When orthorhombic HfSe4Sr2 (#55) (temperature: 300) is calculated with r2SCAN+rVV10, the r2SCAN BTE lattice thermal conductivity along c at 300 K is 2.49 W/m-K.
When tetragonal Al4NiRu3 (#123) is calculated with LDA, the magnetic moment is 0.0 μ_B/atom.
We ran r2SCAN+rVV10 on a rhombohedral bismuth(III) iodide(10-14) slab and found that its specific surface energy is 0.2 J/m².
When tetragonal IrO4V (#109) is calculated with r2SCAN+U, the atomic volume is 10 Å^3/atom.
When trigonal Al17Ga3Mo2NbTc (#149) is calculated with r²SCAN, the atomic volume is 15 Å^3/atom.
We ran r²SCAN on orthorhombic F5KNi (#19) and found that its ΔE_f is -2.2 eV atom⁻¹.
When monoclinic CrMgNa2O4 (#7) is calculated with r2SCAN+U, the magnetic moment is 0.2 μ_B/atom.
When ZnBeSe2 (R3m) (temperature: 300) is calculated with PBEsol, the phonon thermal conductivity κ_ph in the best heat-conducting direction at 300 K (Boltzmann transport, PBEsol functional) is 24.80 W/m-K, the average lattice thermal conductivity of the isotopically pure crystal at 300 K (BTE, PBEsol) is 25.37 W/m-K, the four-phonon scattering fraction for heat-carrying phonons at 300 K (BTE, PBEsol) is 11.0 %, the PBEsol BTE phonon MFP at 50% thermal conductivity accumulation at 300 K is 117.5 nm, the PBEsol lattice thermal conductivity κ_a at T = 300 K from the Peierls–Boltzmann equation is 24.80 W/m-K and the PBEsol phonon thermal conductivity in the b direction at 300 K from Boltzmann transport theory is 24.80 W/m-K.